Computed values

According to PBE+D3(BJ), a 2D sheet of Al2SeS in P63mc, #186 (2 layers) (remark: doubtful) has an IP of 5.8 eV.

According to DFT (r2SCAN), RuCu2Al6 in P-3m1, #164 has a density of electronic states g(E) within roughly 0.2 eV on either side of the Fermi level of 0.370 states/eV per atom.

According to DFT (r2SCAN), a neutral Ge-on-Si antisite in GeSi2N4 in I-42d (28-atom cell, from the pure elements) (remark: doubtful: it includes the strain energy of another functional's geometry) has a defect formation energy of 2.4 eV.

According to LDA (VWN), fcc palladium has a Fermi-surface average of v_F of 2.979 10⁵ m/s.

According to SCAN, a 2D sheet of PbHgTe2 in R3m, #160 (3 layers) (remark: doubtful) has an IP of 5.1 eV.

According to PET-MAD-S 1.6 (machine-learned potential), Ru2GeSi in P21, #4 has a G_VRH of 69.24 GPa, a VRH-averaged elastic modulus E of 180.9 GPa, a Poisson's ratio (Voigt–Reuss–Hill average) of 0.307, a longitudinal wave velocity of the polycrystalline aggregate of 5.214 km/s, a transverse sound velocity v_t of the polycrystalline aggregate of 2.753 km/s and a Debye temperature from elastic constants of 382.4 K.

According to optB88-vdW, a thin (010)-oriented layer of TiMo (about 12 Å thick ({110} on the underlying cubic axes), with Al for the outermost Ti) has a calculated band gap of 0.0 eV.

According to DFT (PBE), a thin (100)-oriented layer of Al2O3 (alumina) (about 12 Å thick) has a calculated E_g^dir of 4.485 eV.

At the PET-MAD-S 1.6 (machine-learned potential) level, a neutral As_{Al} center in In3AlAsSb3 in R3m, #160 (32-atom cell, from the pure elements) shows a defect formation energy of 0.5 eV.

According to PET-OMat-S+D3(BJ) (machine-learned potential), Cd4S2SeTe in Cm, #8 has a mean atomic volume of 28 Å3/atom.

At the DFT (PBEsol) level, Mg3NiF8 in P2/m, #10 shows a formation enthalpy of -3.1 eV atom⁻¹.

According to SevenNet-l3i5 (machine-learned potential), an O_{C} center in diamond (carbon) (1 in 54) has a ΔE_sub of 1.3 eV.